## RbInBiH in P3m1, no. 156
HSE06 results
calculated band gap Eg: 0.51 eV

## Ni2SiO4 in Fd-3m, no. 227, -1% [111] uniaxial strain
HSE06 results
lattice parameter a: 8.037 Å
density: 5.360 g/cm3
mean nearest-neighbour distance: 1.768 Å
minimum first-shell coordination distance d_min of Si: 1.652 Å
largest Si–ligand distance in the first coordination shell: 1.654 Å
mean strain normal to the load axis: 0.294 %
experiment: unstrained Ni2SiO4 (spinel, Fd-3m): a = 8.045 Å, density = 5.35 g/cm³

## Hf8W in I4/mmm
r2SCAN results
calculated band gap Eg: 0.00 eV

## IrCu4Ag in P3m1, no. 156
MACE-MPA-0 (machine-learned potential) results
bulk modulus B0: 143 GPa

## NpPd2Si2 in I4/mmm, no. 139
LDA results
mean atomic volume: 16.1 Å^3/atom

## Pt2Ru2GeSi3 in Pm, no. 6
LDA results
formation energy: -0.63 eV/atom

## BaRh2P2 in I4/mmm
r2SCAN results
electronic DOS in a window of about ±0.2 eV centered on the Fermi energy: 0.667 states/eV per atom

## Ta2Mn4GeSi in P4/mmm
r2SCAN results
remark: doubtful: it relaxed to a cell whose proportions differ from the given one's by over 8%
magnetic moment: 1.01 Bohr magnetons per atom

## Co2Cu5Al in R-3m, no. 166, -0.75% [0001] uniaxial strain
MACE-MPA-0 (machine-learned potential) results
mean atomic volume: 12.1 Å^3/atom

## rhombohedral Al4C3
vdW-DF-C09 results
remark: doubtful: it includes the strain energy of another functional's geometry
formation energy: -0.12 eV/atom
experiment: formation enthalpy = -209 kJ/mol (298 K)

## RbAmO2F2 in R-3m
PBEsol results
lattice parameter a: 4.231 Å
c: 19.79 Å
density: 6.474 g/cm3
mean nearest-neighbour distance: 2.208 Å
minimum first-shell coordination distance d_min of Rb: 2.850 Å

## ZrO2 in Pbcn, no. 60
r2SCAN results
calculated band gap Eg: 4.83 eV
experiment: ZrO2 (phase not stated): band gap = 5.6 eV (nominal reported gap)

## CdGaSbS in R3m, no. 160, biaxial ε∥ = -1.5%, (11-20) plane
PBEsol results
mean atomic volume: 26.2 Å^3/atom

## C12H9NOS2 in P2_1/c, no. 14
HSE06+D3 results
calculated minimum direct band gap: 3.686 eV
direction-averaged hole mass mh (harmonic mean): 2.044 m_e

## C4H10N2O2 in Pnma, no. 62, biaxial ε∥ = -0.8%, (100) plane
PBEsol+D3(BJ) results
direction-averaged hole mass mh (harmonic mean): 3.113 m_e

## V2WNb2 in R-3m, no. 166
MACE-MPA-0 (machine-learned potential) results
elastic stiffness constant C44: 67.73 GPa
VRH Poisson's ratio: 0.430
longitudinal sound speed in the polycrystalline material: 4.890 km s⁻¹
aggregate shear-wave velocity VS: 1.710 km s⁻¹
Debye temperature from elastic wave velocities: 230.0 K

## Y2Mn3CoSn4 in P-4m2, no. 115
PBEsol+DMFT results
maximum PM-phase persistent d-shell moment: 3.611 μ_B
max. d-shell μ_inst: 3.738 μ_B

## ordered GaSe0.75S0.25 in P6_3mc, no. 186, +1.2% [1-100] uniaxial strain
r2SCAN+D3(BJ) results
remark: doubtful
c: 31.78 Å

## LiNaPb2Cl6 in R3, no. 146
PBEsol results
E_onset (α = 10 μm⁻¹): 3.978 eV
reflectance at 589 nm: 13.65 %
589 nm refractive index: 2.172
extinction coefficient at 589 nm: 0.000
193 nm refractive index: 1.514
extinction coefficient at 193 nm: 1.198

## 2H-SnS2 in P-3m1, no. 164
HSE06+D3 results
mean atomic volume: 23.4 Å^3/atom

## Rb2LiCrI6 in P-3m1
HSE06 results
mean atomic volume: 40.4 Å^3/atom

## Pt2Ni3 in I4/mmm, no. 139
SevenNet-0 (machine-learned potential) results
mean atomic volume: 12.7 Å^3/atom

## Ti6Fe2Co3Ir in I4mm, no. 107
PBEsol results
lattice parameter a: 4.182 Å
c: 17.84 Å
density: 8.174 g/cm3
mean nearest-neighbour distance: 2.549 Å
minimum first-shell coordination distance d_min of Ir: 2.598 Å
largest Ir–ligand distance in the first coordination shell: 2.614 Å

## Sr2CaSn3O9 in Pm, on the lattice of Sr2CaTi3O9
PBEsol results
calculated minimum direct band gap: 3.379 eV

## Cs2TaOCl5 in I4mm, no. 107
HSE06 results
lattice parameter a: 7.192 Å
c: 11.05 Å
density: 3.719 g/cm3
mean nearest-neighbour distance: 2.551 Å

## In3AlAs2Sb2 in P-4m2, +3.6% uniaxial strain along [100], other dimensions held
PBEsol results
ΔE vs. the undeformed cell: 9.194 meV/atom
uniaxial stress (+ tensile, − compressive): 3.015 GPa

## Rb2MoOCl5 in I4mm, +1% biaxial strain in the (110) plane
PBEsol results
magnetic moment: 0.11 Bohr magnetons per atom

## Hf2S2SeTe in Pm, no. 6, Pm-ordered, unlike-pair fraction 40%
rVV10 results
remark: doubtful: a label or description may not fit the structure that was computed
total energy with respect to the Pm configuration with 60% unlike-atom pairs: -7.429 meV/atom

## B3AlSb4 in Amm2, no. 38
PBEsol results
Voigt–Reuss–Hill shear modulus: 52.64 GPa
E_VRH: 130.3 GPa
VRH Poisson's ratio: 0.238
empirical Vickers hardness estimate: 7.949 GPa
longitudinal sound speed in the polycrystalline material: 5.286 km s⁻¹
aggregate shear-wave velocity VS: 3.100 km s⁻¹

## TiCo2Al5 in P2/m, no. 10
LDA results
calculated band gap Eg: 0.00 eV

## ReCoSi in P-62m, no. 189
PBEsol results
formation energy: -0.39 eV/atom

## Pb4Ge3Sn in Cmm2, +2% biaxial strain in the (100) plane
optB86b-vdW results
electronic DOS in a window of about ±0.2 eV centered on the Fermi energy: 0.326 states/eV per atom